Computed values

1. ZnGaInO4 (No. 10), Zn-on-Ga antisite defect complexed with substitutional N on the O site, with its cations ordered, on the O site with 2 Ga + 2 Zn neighbours at a mean 2.03 Å, net spin 1 μB at charge -1 and 0 μB at charge -2: r2SCAN (remark: the pair isn't bound at some charges; such barriers missed their lab check, and real ones can be far lower) classical electron capture barrier at charge -1 from the configuration coordinate diagram 0.23 eV, ΔEb for e⁻ capture (Marcus), initial charge state -1 0.22 eV, classical hole trapping barrier from configuration-coordinate potential energy curves, defect charge -2 before capture 0.49 eV, non-radiative hole-capture barrier by Marcus theory, starting from charge state -2 0.21 eV
2. CaF2 (No. 225), substitutional La on the Ca site, net spin 0 μB at charge -1 and 1 μB at charge -2: DD-r2SCAN (remark: such barriers missed their lab check, and real ones can be far lower) classical electron capture barrier at charge -1 from the configuration coordinate diagram 0.00 eV, ΔEb for e⁻ capture (Marcus), initial charge state -1 0.00 eV
3. rutile SnO2 (P42/mnm), Mg on Sn's site, net spin 3 μB at charge +1 and 2 μB at charge 0: HSE06 (remark: the same atoms are lower as another defect; the spin is unsure; such barriers missed their lab check, and real ones can be far lower) classical hole trapping barrier from configuration-coordinate potential energy curves, defect charge 0 before capture 0.09 eV
4. monoclinic HfO2 (No. 14), substitutional La on the Hf site complexed with substitutional C on the O site, on the O site with 3 Hf neighbours at a mean 2.08 Å, net spin 2 μB at charge +1 and 1 μB at charge 0, in a metastable form at charge 0: HISS (remark: it has rearranged away from the named sites; one charge is never the lowest (negative U); such barriers missed their lab check, and real ones can be far lower) classical electron capture barrier at charge +1 from the configuration coordinate diagram 1.05 eV, ΔEb for e⁻ capture (Marcus), initial charge state +1 0.51 eV
5. bixbyite In2O3, substitutional Tc on the In site, on the In site with 6 O neighbours at a mean 2.19 Å, net spin 2 μB at charge +2 and 3 μB at charge +1, in a metastable form at charge +1: DD-r2SCAN (remark: the host also self-traps holes; such barriers missed their lab check, and real ones can be far lower) classical hole trapping barrier from configuration-coordinate potential energy curves, defect charge +1 before capture 0.17 eV, non-radiative hole-capture barrier by Marcus theory, starting from charge state +1 0.10 eV
6. diamond (C), substitutional Sc atom, net spin 0 μB at charge +1 and 1 μB at charge 0: HISS (remark: the spin is unsure; may be a broken-symmetry spin state; from an extrapolated curve; such barriers missed their lab check, and real ones can be far lower) classical hole trapping barrier from configuration-coordinate potential energy curves, defect charge 0 before capture 2.02 eV
7. ZrHfO4 (No. 7), substitutional S on the O site, on the O site with 2 Hf + 2 Zr neighbours at a mean 2.19 Å, net spin 0 μB at charge +6 and 1 μB at charge +5: DD-r2SCAN (remark: it has rearranged away from the named sites; one charge is never the lowest (negative U); an unsure charge correction; the carrier moves to other atoms on the way, and a lower barrier may exist; a lower structure may be missing; such barriers missed their lab check, and real ones can be far lower) classical electron capture barrier at charge +6 from the configuration coordinate diagram 1.25 eV, ΔEb for e⁻ capture (Marcus), initial charge state +6 0.09 eV
8. rutile GeO2 (No. 136), substitutional Os on the Ge site, net spin 0 μB at charge +2 and 1 μB at charge +1: r2SCAN (remark: such barriers missed their lab check, and real ones can be far lower) classical electron capture barrier at charge +2 from the configuration coordinate diagram 0.91 eV, ΔEb for e⁻ capture (Marcus), initial charge state +2 0.98 eV, classical hole trapping barrier from configuration-coordinate potential energy curves, defect charge +1 before capture 0.07 eV, non-radiative hole-capture barrier by Marcus theory, starting from charge state +1 0.07 eV
9. cubic Y2O3, substitutional Si on the Y site, on the Y site with 6 O neighbours at a mean 2.28 Å, net spin 1 μB at charge +2 and 0 μB at charge +1: r2SCAN (remark: the host also self-traps holes; from an extrapolated curve; such barriers missed their lab check, and real ones can be far lower) classical hole trapping barrier from configuration-coordinate potential energy curves, defect charge +1 before capture 0.19 eV, non-radiative hole-capture barrier by Marcus theory, starting from charge state +1 0.21 eV
10. beta-Si3N4, substitutional Hf on the Si site complexed with substitutional C on the Si site, net spin 1 μB at charge -1 and 0 μB at charge -2: DD-r2SCAN (remark: it has rearranged away from the named sites; the carrier changes its orbital on the way; one vibration describes it poorly; from an extrapolated curve; such barriers missed their lab check, and real ones can be far lower) classical hole trapping barrier from configuration-coordinate potential energy curves, defect charge -2 before capture 0.52 eV
11. β-Ga2O3 (No. 12), interstitial O complexed with interstitial H, net spin 1 μB at charge 0 and 0 μB at charge -1, in a metastable form at charge 0: r2SCAN (remark: one charge is never the lowest (negative U); such barriers missed their lab check, and real ones can be far lower) classical electron capture barrier at charge 0 from the configuration coordinate diagram 0.00 eV
12. rutile (TiO2), substitutional Os on the Ti site, net spin 1 μB at charge +3 and 2 μB at charge +2: HISS (remark: depends on the cell's size; the host also self-traps holes; such barriers missed their lab check, and real ones can be far lower) classical hole trapping barrier from configuration-coordinate potential energy curves, defect charge +2 before capture 0.05 eV, non-radiative hole-capture barrier by Marcus theory, starting from charge state +2 0.05 eV
13. AlN, vacant N site complexed with substitutional Ga on the Al site, net spin 1 μB at charge 0 and 0 μB at charge -1, in a metastable form at charge 0: DD-r2SCAN (remark: a lower electronic state was found; such barriers missed their lab check, and real ones can be far lower) classical electron capture barrier at charge 0 from the configuration coordinate diagram 0.18 eV, ΔEb for e⁻ capture (Marcus), initial charge state 0 0.15 eV
14. monoclinic ZrO2 (P21/c), Ag on Zr's site, net spin 0 μB at charge +1 and 1 μB at charge 0: r2SCAN (remark: the same atoms are lower as another defect; the spin is unsure; one charge is never the lowest (negative U); the carrier changes its orbital on the way; one vibration describes it poorly; the host also self-traps holes; from an extrapolated curve; such barriers missed their lab check, and real ones can be far lower) classical hole trapping barrier from configuration-coordinate potential energy curves, defect charge 0 before capture 0.48 eV, non-radiative hole-capture barrier by Marcus theory, starting from charge state 0 0.28 eV
15. ZnO, substitutional Pb on the Zn site, net spin 0 μB at charge +2 and 1 μB at charge +1: HISS (remark: from an extrapolated curve; such barriers missed their lab check, and real ones can be far lower) classical electron capture barrier at charge +2 from the configuration coordinate diagram 0.21 eV
16. BN (F-43m), Mn on B's site, net spin 4 μB at charge 0 and 5 μB at charge -1: HSE06 (remark: such barriers missed their lab check, and real ones can be far lower) classical electron capture barrier at charge 0 from the configuration coordinate diagram 2.02 eV, ΔEb for e⁻ capture (Marcus), initial charge state 0 2.44 eV, non-radiative hole-capture barrier by Marcus theory, starting from charge state -1 2.34 eV
17. β-SiC, substitutional Cr on the Si site, net spin 1 μB at charge +1 and 2 μB at charge 0: r2SCAN (remark: such barriers missed their lab check, and real ones can be far lower) classical electron capture barrier at charge +1 from the configuration coordinate diagram 1.43 eV, ΔEb for e⁻ capture (Marcus), initial charge state +1 1.64 eV, classical hole trapping barrier from configuration-coordinate potential energy curves, defect charge 0 before capture 0.04 eV, non-radiative hole-capture barrier by Marcus theory, starting from charge state 0 0.04 eV
18. GaAs, interstitial H complexed with an As-on-Ga antisite defect, net spin 1 μB at charge 0 and 0 μB at charge -1: HSE06 (remark: one charge is never the lowest (negative U); such barriers missed their lab check, and real ones can be far lower) classical electron capture barrier at charge 0 from the configuration coordinate diagram 0.06 eV, ΔEb for e⁻ capture (Marcus), initial charge state 0 0.06 eV, non-radiative hole-capture barrier by Marcus theory, starting from charge state -1 2.22 eV
19. A-type La2O3, substitutional Bi on the La site, net spin 0 μB at charge +2 and 1 μB at charge +1: HSE06 (remark: one charge is never the lowest (negative U); one vibration describes it poorly; the host also self-traps holes; such barriers missed their lab check, and real ones can be far lower) classical hole trapping barrier from configuration-coordinate potential energy curves, defect charge +1 before capture 0.00 eV, non-radiative hole-capture barrier by Marcus theory, starting from charge state +1 0.01 eV
20. Si, interstitial Mn complexed with a substitutional Au atom, net spin 4 μB at charge 0 and 5 μB at charge -1: DD-r2SCAN (remark: from an extrapolated curve; such barriers missed their lab check, and real ones can be far lower) classical hole trapping barrier from configuration-coordinate potential energy curves, defect charge -1 before capture 1.51 eV
21. MgO (Fm-3m), Zr on Mg's site, net spin 0 μB at charge +2 and 1 μB at charge +1: HSE06 (remark: the carrier changes its orbital on the way; from an extrapolated curve; such barriers missed their lab check, and real ones can be far lower) classical electron capture barrier at charge +2 from the configuration coordinate diagram 0.02 eV
22. quartz (SiO2) (No. 154), interstitial Li complexed with substitutional C on the O site, net spin 1 μB at charge 0 and 0 μB at charge -1: HISS (remark: such barriers missed their lab check, and real ones can be far lower) classical electron capture barrier at charge 0 from the configuration coordinate diagram 1.26 eV, ΔEb for e⁻ capture (Marcus), initial charge state 0 1.28 eV
23. ZrSiO4 (I41/amd), vacancy of O, net spin 1 μB at charge +1 and 0 μB at charge 0: HISS (remark: one charge is never the lowest (negative U); such barriers missed their lab check, and real ones can be far lower) classical electron capture barrier at charge +1 from the configuration coordinate diagram 1.00 eV, ΔEb for e⁻ capture (Marcus), initial charge state +1 0.79 eV, classical hole trapping barrier from configuration-coordinate potential energy curves, defect charge 0 before capture 0.96 eV, non-radiative hole-capture barrier by Marcus theory, starting from charge state 0 0.90 eV
24. alpha-Al2O3 (R-3c), Mg on Al's site next to interstitial H, net spin 1 μB at charge +1 and 0 μB at charge 0, in a metastable form at charge +1: HSE06 (remark: one charge is never the lowest (negative U); from an extrapolated curve; such barriers missed their lab check, and real ones can be far lower) classical hole trapping barrier from configuration-coordinate potential energy curves, defect charge 0 before capture 0.20 eV, non-radiative hole-capture barrier by Marcus theory, starting from charge state 0 0.22 eV
25. cubic Sc2O3, substitutional Zr on the Sc site, on the Sc site with 6 O neighbours at a mean 2.12 Å, net spin 0 μB at charge +1 and 1 μB at charge 0: r2SCAN (remark: one charge is never the lowest (negative U); such barriers missed their lab check, and real ones can be far lower) classical hole trapping barrier from configuration-coordinate potential energy curves, defect charge 0 before capture 2.12 eV
26. GaN, substitutional Mg on the Ga site complexed with substitutional Li on the Ga site, net spin 1 μB at charge -2 and 0 μB at charge -3: DD-r2SCAN (remark: the pair isn't bound at some charges; from an extrapolated curve; such barriers missed their lab check, and real ones can be far lower) classical hole trapping barrier from configuration-coordinate potential energy curves, defect charge -3 before capture 1.23 eV
27. zinc-blende AlAs (F-43m), interstitial H, net spin 0 μB at charge +1 and 1 μB at charge 0: HISS (remark: one charge is never the lowest (negative U); one vibration describes it poorly; from an extrapolated curve; such barriers missed their lab check, and real ones can be far lower) classical electron capture barrier at charge +1 from the configuration coordinate diagram 0.14 eV
28. InP, substitutional Ru on the In site, net spin 0 μB at charge +1 and 1 μB at charge 0: HISS (remark: from an extrapolated curve; such barriers missed their lab check, and real ones can be far lower) classical electron capture barrier at charge +1 from the configuration coordinate diagram 0.41 eV